With RPBE on r²SCAN geometries, we obtain for solute Sc atoms in NbN (No. 187) (rich limits set by the pure elements or spontaneous vacancies, ignoring other compounds) (remark: the same calculation in r2SCAN missed its lab check) an equilibrium Ea for Nb-vacancy-assisted diffusion from the ground-state site, Nb-rich of 5.50 eV and an equilibrium activation energy Q for diffusion via Nb vacancies in the N-rich limit, measured from its lowest-energy site of 3.59 eV.
Calculations on single Nb atom on freestanding InSe monolayer with one Se vacancy in the top Se layer with r²SCAN+rVV10 (remark: this method missed its lab check) yield an E_ads at the most favorable site, referenced to the isolated atom, positive for binding of 4.06 eV, an energy change on moving one Nb atom from the bulk to its most stable site of 2.70 eV and an energy of the most strongly bound site measured from the adatom state on the pristine sheet of -1.69 eV.